Simulation summary

2H-WSe2 (space group P63/mmc) with Br replacing 1% of the Se atoms (3.2×10²⁰ cm⁻³), layered bulk crystal, periodic neutral dopants, pristine r2SCAN+rVV10 cell, no SOC / r2SCAN on r2SCAN+rVV10 geometries (remark: not checked against measurements) / energy of the conduction valley at 0.25 of the way from K to H relative to the band edge (undoped host) 0.255 eV / change on doping in the energy of the conduction valley at 0.25 of the way from K to H relative to the band edge 0.019 eV / depth of the valence valley at K below the valence band edge (undoped host) 0.225 eV / change on doping in the depth of the valence valley at K below the valence band edge -0.006 eV
2H-MoSe2 (space group P63/mmc) doped with 2.0×10²¹ cm⁻³ chlorine occupying 6.25% of the selenium sites, no SOC, bulk layered, periodic neutral dopants at the undoped r2SCAN+rVV10 lattice constants, 3m site / LAK on r2SCAN+rVV10 geometries (remark: not checked against measurements; another form is close in energy, and other methods may prefer it; its carriers are neither clearly free nor bound) / energy of the conduction valley at 0.25 of the way from K to H relative to the band edge (undoped host) 0.172 eV / depth of the valence valley at K below the valence band edge (undoped host) 0.315 eV / change on doping in the depth of the valence valley at K below the valence band edge -0.034 eV